First-principles data

Calculations on HfCl2IBr (Pc) with DFT-LDA (remark: doubtful: it includes the strain energy of another functional's geometry) yield an energy of mixing from HfCl2Br2 and HfCl2I2 in the P2/c structure of 2.614 meV/atom.